Ti₅Ta [No. 10] by TPSS -> theoretical bandgap 0.0 eV